manganese silicon nitride (MnSiN₂) [P6₃/mmc] by HISS (remark: not the ground state) => Hill shear modulus 180.9 GPa, Young's modulus (Voigt–Reuss–Hill average) 434.6 GPa, C11 382.9 GPa, C12 89.37 GPa, C13 136.8 GPa, C33 855.5 GPa
ZnYKCl₆ [P312] by PET-OMat-S (machine-learned potential) => Hill shear modulus 6.29 GPa, Young's modulus (Voigt–Reuss–Hill average) 16.65 GPa, C11 35.05 GPa, C12 17.92 GPa, C13 9.87 GPa, C33 14.64 GPa